Simulation summary

monoclinic PdAgBr$_{6}$ [C2/m], +1% isotropic strain within the (001) plane / r2SCAN+D3(BJ) / largest Pd–ligand distance in the first coordination shell 2.513 Å / lattice strain perpendicular to the (001) planes -0.411 %
Fe4Ag3Pt2 [Imm2] / PBEsol+DMFT / largest lasting magnetic moment of any d shell in the paramagnetic regime 2.540 μB / largest instantaneous d-electron local moment 2.764 μB
tetragonal RbKCdO$_{2}$ [I4mm], -3% isotropic strain within the (001) plane / r²SCAN / direction-averaged hole mass m$_{h}$ (harmonic mean) 1.996 m₀ / median energy of optical transitions 5.951 eV / energy relative to the unstrained structure 6.353 meV/atom / mean biaxial stress (tension positive) -1.404 GPa
tetragonal NdIrAs [I4$_{1}$md] / SevenNet-l3i5 (machine-learned potential) / volume 22 Å^3/atom
Ba5Hf4O13 [I4/mmm], +1% uniaxial strain along [001] / r²SCAN / cell parameter a 4.154 Å / lattice parameter c 38.82 Å / ρ$_{calc}$ 7.977 g/cm3 / average nearest-neighbor distance ⟨d$_{NN}$⟩ 2.255 Å / shortest Hf nearest-neighbour distance 2.077 Å / largest Hf–ligand distance in the first coordination shell 2.125 Å
trigonal ordered In$_{0.5}$Ga$_{0.25}$Al$_{0.25}$As [P3m1], lattice fixed to that of In$_{2}$GaAlP$_{4}$ / GGA-PBEsol / incompressibility 100 GPa
hexagonal La$_{12}$PdAuIn$_{4}$ [P$\bar{6}$2m], -2.25% biaxial strain in (0001), no Poisson relaxation / BEEF-vdW / density of electronic states g(E) within roughly 0.4 eV on either side of the Fermi level 1.350 states/eV per atom / energy relative to the unstrained structure 9.653 meV/atom / mean biaxial stress (tension positive) -2.315 GPa
monoclinic ordered Hg$_{0.4}$Zn$_{0.6}$Se$_{0.6}$Te$_{0.4}$ [Cm] / r²SCAN / E$_{f}$ -0.5 eV per atom
orthorhombic ordered Ga$_{0.2}$In$_{0.6}$Al$_{0.2}$N [Imm2] / mBJ / direction-averaged hole mass m$_{h}$ (harmonic mean) 0.456 m₀
cubic Li$_{3}$BiO$_{4}$ [I$\bar{4}$3m] / SevenNet-0 (machine-learned potential) / volume 11 Å^3/atom
tetragonal Ni$_{5}$CuGa$_{4}$ [P4/mmm] / PET-OMat-S (machine-learned potential) / E$_{f}$ -0.3 eV per atom
Ir2Ag3Cu2 [C2/m] / GGA-PBEsol / E$_{f}$ 0.3 eV per atom